{"compound": "amorphous indium zinc oxide with an atomic In:Zn ratio of 2:1", "system": "In atom (bonded to 5 O at 2.02 to 2.24 Å), defect-free, melt-quenched sample 8", "method": "r2SCAN with semicore states", "remark": "such values missed their lab check, which had only other elements; a learned potential made the glass", "¹¹⁵In NQCC (C_Q) [MHz]": 375}
{"compound": "amorphous In-Ga-Zn-O (In:Ga:Zn = 3:1:1)", "system": "In atom (bonded to 6 O; 3.48 Å from the defect) at an O vacancy holding one H (charge +1; as H on metal; the missing O was bonded to 2 In, 1 Ga and 1 Zn; nearest metals Ga at 1.8 Å, Zn at 2.3 Å, In at 2.6 Å, In at 2.9 Å and In at 3.1 Å)", "method": "DFT-r2SCAN", "remark": "such values missed their lab check, which had only other elements; a learned potential made the glass", "¹¹⁵In NQCC (C_Q) [MHz]": 298, "asymmetry parameter η of the electric field gradient tensor": 0.41}
{"compound": "amorphous In-Ga-Zn oxide (In:Ga:Zn = 5:1:3)", "system": "In atom (bonded to 5 O; 3.75 Å from the defect) at an O vacancy (charge +2; the missing O was bonded to 1 In and 3 Zn; nearest metals Zn at 2.2 Å, In at 2.2 Å, Zn at 2.3 Å, Zn at 2.3 Å and In at 2.8 Å)", "method": "DFT-r2SCAN", "remark": "such values missed their lab check, which had only other elements; a learned potential made the glass", "¹¹⁵In NQCC (C_Q) [MHz]": -135, "asymmetry parameter η of the electric field gradient tensor": 0.41}
{"compound": "amorphous In-Ga-Zn oxide (In:Ga:Zn = 4:2:3)", "system": "In atom (bonded to 5 O; 3.48 Å from the defect) at an O vacancy (charge +2; the missing O was bonded to 4 In; nearest metals In at 2.3 Å, In at 2.5 Å, In at 2.6 Å, Zn at 3.2 Å and In at 3.4 Å)", "method": "LAK on r2SCAN geometries", "remark": "such values missed their lab check, which had only other elements; a learned potential made the glass", "¹¹⁵In NQCC (C_Q) [MHz]": 91}
{"compound": "amorphous In-Zn oxide (In:Zn = 5:1)", "system": "In atom (bonded to 5 O; to 6 O without the defect; 2.54 Å from the defect) at an O vacancy (charge 0; the missing O was bonded to 2 In and 1 Zn; nearest metals Zn at 1.7 Å, In at 2.1 Å, In at 2.5 Å, Zn at 2.7 Å and In at 3.0 Å)", "method": "DFT-r2SCAN", "remark": "such values missed their lab check, which had only other elements; a learned potential made the glass; it may ionize in a larger cell", "¹¹⁵In NQCC (C_Q) [MHz]": -245, "asymmetry parameter η of the electric field gradient tensor": 0.40}
{"compound": "amorphous In-Ga-Zn-O (In:Ga:Zn = 5:1:6)", "system": "In atom (bonded to 5 O; to 6 O without the defect; 3.50 Å from the defect) at interstitial H (charge -1; as H on metal; nearest metals In at 1.8 Å, In at 1.9 Å, In at 2.8 Å, Ga at 3.1 Å and In at 3.5 Å)", "method": "LAK on r2SCAN geometries", "remark": "such values missed their lab check, which had only other elements; a learned potential made the glass; usually not the lowest form at this charge; includes a lasting rearrangement of the glass", "¹¹⁵In NQCC (C_Q) [MHz]": 192}
{"compound": "amorphous indium gallium oxide with an atomic In:Ga ratio of 2:1", "system": "In atom (bonded to 5 O; 2.82 Å from the defect) at an O vacancy (charge +2; the missing O was bonded to 4 In; nearest metals In at 2.3 Å, In at 2.4 Å, In at 2.5 Å, In at 2.8 Å and In at 3.0 Å)", "method": "HSE06 on r2SCAN geometries", "remark": "such values missed their lab check, which had only other elements; a learned potential made the glass", "¹¹⁵In NQCC (C_Q) [MHz]": 332}
{"compound": "amorphous In-Ga-Zn-O (In:Ga:Zn = 3:2:1)", "system": "In atom (bonded to 5 O; to 6 O without the defect; 3.71 Å from the defect) at an O vacancy holding one H (charge -1; as H on metal; the missing O was bonded to 2 In and 1 Ga; nearest metals In at 1.9 Å, In at 2.1 Å, Ga at 2.4 Å, Ga at 3.3 Å and Ga at 3.4 Å)", "method": "LAK on r2SCAN geometries", "remark": "such values missed their lab check, which had only other elements; a learned potential made the glass; it may ionize in a larger cell; metals trap two of the electrons, and in HSE06 such forms are almost never as stable as charge +1", "¹¹⁵In NQCC (C_Q) [MHz]": 216}
{"compound": "amorphous indium zinc oxide with an atomic In:Zn ratio of 1:1", "system": "In atom (bonded to 5 O; 3.41 Å from the defect) at an O vacancy (charge 0; the missing O was bonded to 1 In and 2 Zn; nearest metals In at 1.2 Å, Zn at 1.8 Å, Zn at 1.8 Å, In at 3.4 Å and Zn at 3.5 Å)", "method": "HSE06 on r2SCAN geometries", "remark": "such values missed their lab check, which had only other elements; a learned potential made the glass", "¹¹⁵In NQCC (C_Q) [MHz]": -155}
{"compound": "amorphous In-Ga-Zn-O (In:Ga:Zn = 10:1:1)", "system": "In atom (bonded to 5 O; 3.54 Å from the defect) at an O vacancy (charge +2; the missing O was bonded to 2 In and 1 Zn; nearest metals Zn at 1.9 Å, In at 2.2 Å, In at 2.3 Å, In at 3.2 Å and In at 3.5 Å)", "method": "HSE06 on r2SCAN geometries", "remark": "such values missed their lab check, which had only other elements; a learned potential made the glass", "¹¹⁵In NQCC (C_Q) [MHz]": -185}
{"compound": "amorphous indium gallium oxide with an atomic In:Ga ratio of 1:1", "system": "In atom (bonded to 6 O; to 5 O without the defect; 3.59 Å from the defect) at an O vacancy (charge +2; the missing O was bonded to 1 In and 2 Ga; nearest metals Ga at 1.9 Å, Ga at 2.1 Å, In at 2.4 Å, In at 3.4 Å and In at 3.6 Å)", "method": "LAK on r2SCAN geometries", "remark": "such values missed their lab check, which had only other elements; a learned potential made the glass", "¹¹⁵In NQCC (C_Q) [MHz]": -262}
{"compound": "amorphous In-Ga-Zn-O (In:Ga:Zn = 2:1:1)", "system": "In atom (neighbours O at 2.07, 2.14, 2.16 and 2.20 Å; H at 1.80 Å; nearest metal Ga at 3.03 Å; 1.8 Å from the defect) at an O vacancy holding two H (charge 0; as two H on metals; the missing O was bonded to 3 In; nearest metals In at 1.9 Å, In at 2.1 Å, In at 2.3 Å, In at 3.1 Å and Ga at 3.4 Å)", "method": "LAK on r2SCAN geometries", "remark": "such values missed their lab check, which had only other elements; a learned potential made the glass", "¹¹⁵In NQCC (C_Q) [MHz]": -246, "asymmetry parameter η of the electric field gradient tensor": 0.66}
{"compound": "amorphous indium zinc oxide with an atomic In:Zn ratio of 1:5", "system": "In atom (bonded to 5 O; 2.79 Å from the defect) at interstitial H (charge -1; as H on metal; nearest metals In at 1.8 Å, Zn at 2.7 Å, In at 2.8 Å, Zn at 2.9 Å and Zn at 2.9 Å)", "method": "HSE06 on r2SCAN geometries", "remark": "such values missed their lab check, which had only other elements; a learned potential made the glass; usually not the lowest form at this charge; includes a lasting rearrangement of the glass", "¹¹⁵In NQCC (C_Q) [MHz]": -163}
{"compound": "amorphous indium gallium oxide with an atomic In:Ga ratio of 3:1", "system": "In atom (with a share of the trapped electrons; neighbours O at 2.10, 2.15 and 2.21 Å; nearest metal In at 3.07 Å; 2.59 Å from the defect) at interstitial H (charge -1; as a hydroxyl; nearest metals In at 2.6 Å, In at 2.6 Å, In at 2.9 Å, In at 3.2 Å and In at 3.5 Å)", "method": "LAK on r2SCAN geometries", "remark": "such values missed their lab check, which had only other elements; a learned potential made the glass; metals trap two of the electrons, and in HSE06 such forms are almost never as stable as charge +1; the sign means little, as η is near 1", "¹¹⁵In NQCC (C_Q) [MHz]": -251, "asymmetry parameter η of the electric field gradient tensor": 0.87}
{"compound": "amorphous In-Ga-Zn-O (In:Ga:Zn = 3:1:2)", "system": "In atom (bonded to 5 O; 3.17 Å from the defect) at interstitial H (charge -1; as a hydroxyl; nearest metals Ga at 2.3 Å, In at 2.6 Å, In at 2.8 Å, In at 2.8 Å and Ga at 3.0 Å)", "method": "LAK on r2SCAN geometries", "remark": "such values missed their lab check, which had only other elements; a learned potential made the glass; it may ionize in a larger cell; metals trap two of the electrons, and in HSE06 such forms are almost never as stable as charge +1", "¹¹⁵In NQCC (C_Q) [MHz]": -250}
{"compound": "amorphous In-Ga-Zn oxide (In:Ga:Zn = 4:1:1)", "system": "In atom (bonded to 5 O; 2.77 Å from the defect) at an O vacancy (charge +2; the missing O was bonded to 2 In and 1 Ga; nearest metals In at 2.3 Å, Ga at 2.6 Å, In at 2.8 Å, Zn at 3.0 Å and In at 3.8 Å)", "method": "HSE06 on r2SCAN geometries", "remark": "such values missed their lab check, which had only other elements; a learned potential made the glass", "¹¹⁵In NQCC (C_Q) [MHz]": 479}
{"compound": "amorphous In-Ga-Zn-O (In:Ga:Zn = 2:1:3)", "system": "In atom (bonded to 5 O at 2.03 to 2.57 Å), defect-free, melt-quenched sample 6", "method": "r2SCAN with semicore states", "remark": "such values missed their lab check, which had only other elements; a learned potential made the glass", "¹¹⁵In NQCC (C_Q) [MHz]": -294}
{"compound": "amorphous In-Ga-Zn-O (In:Ga:Zn = 1:2:1)", "system": "In atom (bonded to 5 O; to 6 O without the defect; 2.31 Å from the defect) at an O vacancy holding one H (charge +1; as H on metal; the missing O was bonded to 2 In and 1 Ga; nearest metals Ga at 1.9 Å, In at 2.3 Å, In at 2.3 Å, Zn at 3.0 Å and In at 3.7 Å)", "method": "HSE06 on r2SCAN geometries", "remark": "such values missed their lab check, which had only other elements; a learned potential made the glass", "¹¹⁵In NQCC (C_Q) [MHz]": 93}
{"compound": "amorphous-phase In2O3", "system": "In atom (bonded to 5 O; 3.06 Å from the defect) at an O vacancy with one H 2.6 Å away (charge -1; as H on metal; the missing O was bonded to 4 In; the metals nearest to the vacant site are In at 1.8 Å, In at 2.1 Å, In at 2.3 Å, In at 3.0 Å and In at 3.9 Å)", "method": "HSE06 on r2SCAN geometries", "remark": "such values missed their lab check, which had only other elements; a learned potential made the glass; it may ionize in a larger cell; metals trap two of the electrons, and in HSE06 such forms are almost never as stable as charge +1; the sign means little, as η is near 1", "¹¹⁵In NQCC (C_Q) [MHz]": -179}
{"compound": "amorphous In-Ga oxide (In:Ga = 1:2)", "system": "In atom (bonded to 6 O; 3.91 Å from the defect) at an O vacancy holding one H (charge +1; as H on metal; the missing O was bonded to 2 In and 1 Ga; nearest metals Ga at 1.9 Å, In at 2.7 Å, Ga at 3.0 Å, Ga at 3.2 Å and In at 3.2 Å)", "method": "DFT-r2SCAN", "remark": "such values missed their lab check, which had only other elements; a learned potential made the glass", "¹¹⁵In NQCC (C_Q) [MHz]": -183, "asymmetry parameter η of the electric field gradient tensor": 0.24}
{"compound": "amorphous In-Ga-Zn-O (In:Ga:Zn = 2:2:1)", "system": "In atom (with a share of the trapped electrons; neighbours O at 2.07, 2.26, 2.37 and 2.56 Å; nearest metal In at 2.82 Å; 3.34 Å from the defect) at interstitial H (charge -1; as a hydroxyl; nearest metals In at 2.6 Å, Ga at 2.7 Å, In at 2.8 Å, Ga at 2.8 Å and In at 2.8 Å)", "method": "DFT-r2SCAN", "remark": "such values missed their lab check, which had only other elements; a learned potential made the glass; metals trap two of the electrons, and in HSE06 such forms are almost never as stable as charge +1; includes a lasting rearrangement of the glass", "¹¹⁵In NQCC (C_Q) [MHz]": -408, "asymmetry parameter η of the electric field gradient tensor": 0.56}
{"compound": "amorphous In-Ga-Zn oxide (In:Ga:Zn = 1:4:1)", "system": "In atom (bonded to 5 O; 3.00 Å from the defect) at interstitial H (charge -1; as H on metal; nearest metals In at 1.8 Å, In at 3.0 Å, Ga at 3.1 Å, Ga at 3.2 Å and Ga at 3.2 Å)", "method": "LAK on r2SCAN geometries", "remark": "such values missed their lab check, which had only other elements; a learned potential made the glass; usually not the lowest form at this charge; includes a lasting rearrangement of the glass", "¹¹⁵In NQCC (C_Q) [MHz]": 291}
{"compound": "InGaZnO4 (amorphous, low density, 5.53 g/cm³)", "system": "In atom (with a share of the trapped electrons; neighbours O at 2.14, 2.21, 2.22 and 2.36 Å; H at 1.96 Å; nearest metal Zn at 2.80 Å; 1.93 Å from the defect) at an O vacancy with one H 2.2 Å away (charge -1; as H on metal; the missing O was bonded to 2 In and 1 Ga; the metals nearest to the vacant site are In at 1.4 Å, In at 1.9 Å, Ga at 2.9 Å, Zn at 3.0 Å and Ga at 3.1 Å)", "method": "LAK on r2SCAN geometries", "remark": "such values missed their lab check, which had only other elements; a learned potential made the glass; it may ionize in a larger cell; metals trap two of the electrons, and in HSE06 such forms are almost never as stable as charge +1", "¹¹⁵In NQCC (C_Q) [MHz]": 146, "asymmetry parameter η of the electric field gradient tensor": 0.41}
{"compound": "amorphous indium gallium oxide with an atomic In:Ga ratio of 1:5", "system": "In atom (bonded to 6 O; 2.83 Å from the defect) at interstitial H (charge -1; as H on metal; nearest metals Ga at 1.5 Å, Ga at 2.6 Å, Ga at 2.7 Å, In at 2.8 Å and Ga at 3.1 Å)", "method": "HSE06 on r2SCAN geometries", "remark": "such values missed their lab check, which had only other elements; a learned potential made the glass; usually not the lowest form at this charge; includes a lasting rearrangement of the glass", "¹¹⁵In NQCC (C_Q) [MHz]": -157}